- Sr₆CaSn(BO₃)₆ (#148): r2SCAN root-mean-square displacement of Sr along one axis at 298 K 0.089 angstrom, root-mean-square displacement of Ca along one axis at 298 K 0.082 angstrom, root-mean-square displacement of Sn along one axis at 298 K 0.065 angstrom, root-mean-square displacement of B along one axis at 298 K 0.079 angstrom, root-mean-square displacement of O along one axis at 298 K 0.095 angstrom
- C10H6CoN6NaO8 (P-1): r2SCAN+rVV10 root-mean-square displacement of Na along one axis at 298 K 0.137 angstrom, root-mean-square displacement of Co along one axis at 298 K 0.113 angstrom, root-mean-square displacement of C along one axis at 298 K 0.133 angstrom, root-mean-square displacement of O along one axis at 298 K 0.155 angstrom, root-mean-square displacement of N along one axis at 298 K 0.131 angstrom, root-mean-square displacement of H along one axis at 298 K 0.200 angstrom
- Y(CN₂)F (#63): r2SCAN root-mean-square displacement of Y along one axis at 298 K 0.073 angstrom, root-mean-square displacement of C along one axis at 298 K 0.077 angstrom, root-mean-square displacement of N along one axis at 298 K 0.085 angstrom, root-mean-square displacement of F along one axis at 298 K 0.090 angstrom
- BiSbSe3 (Pnma): r2SCAN+rVV10 root-mean-square displacement of Bi along one axis at 298 K 0.130 angstrom, root-mean-square displacement of Sb along one axis at 298 K 0.133 angstrom, root-mean-square displacement of Se along one axis at 298 K 0.126 angstrom
- Zr₅Ni₄Al (#83): r2SCAN root-mean-square displacement of Zr along one axis at 298 K 0.082 angstrom, root-mean-square displacement of Ni along one axis at 298 K 0.096 angstrom, root-mean-square displacement of Al along one axis at 298 K 0.088 angstrom
- sinhalite (MgAlBO₄): r2SCAN root-mean-square displacement of Mg along one axis at 298 K 0.065 angstrom, root-mean-square displacement of Al along one axis at 298 K 0.058 angstrom, root-mean-square displacement of B along one axis at 298 K 0.060 angstrom, root-mean-square displacement of O along one axis at 298 K 0.061 angstrom
- Ba₃BAsS₇ (#62): r2SCAN+rVV10 root-mean-square displacement of Ba along one axis at 298 K 0.120 angstrom, root-mean-square displacement of B along one axis at 298 K 0.111 angstrom, root-mean-square displacement of As along one axis at 298 K 0.102 angstrom, root-mean-square displacement of S along one axis at 298 K 0.131 angstrom
- Ba2SrUO6 (P21/c): r2SCAN root-mean-square displacement of Ba along one axis at 298 K 0.097 angstrom, root-mean-square displacement of Sr along one axis at 298 K 0.080 angstrom, root-mean-square displacement of U along one axis at 298 K 0.064 angstrom, root-mean-square displacement of O along one axis at 298 K 0.117 angstrom